Calculated properties

We ran r2SCAN+U+rVV10 on triclinic Cl6 Mn2 Ni1 in P-1 and found that its heat of formation is -1.40 eV atom⁻¹. We ran r2SCAN+rVV10 on Bi25O24Cl27 in P1 and found that its compression modulus is 33 GPa. When rhombohedral Ba1 N2 Zr1 in R-3m is calculated with r2SCAN+rVV10, the volume is 15.8 A^3/atom. When tetragonal As2 Ba1 Cu1 Zn1 in P4/nmm is calculated with DFT-r2SCAN, the net magnetic moment μ is 0.00 μB/atom. When orthorhombic O4 Rb2 Sr1 in Ibam is calculated with DFT-r2SCAN, the calculated smallest valence-to-conduction band separation at the same k-point is 3.26 eV. We ran r2SCAN+rVV10 on tetragonal ordered CsBr0.5Cl0.5 in P4/mmm and found that its ρ_calc is 4.35 g/cc, its energy above the convex hull of competing phases is 4 meV atom⁻¹ and its cohesive energy per atom is 3.28 eV atom⁻¹. When EuTcB4 in Cmmm is calculated with DFT-r2SCAN, the volume is 10.6 A^3/atom. We ran HSEsol on SrCaP2Se6 in R3 and found that its heat of formation is -1.01 eV atom⁻¹.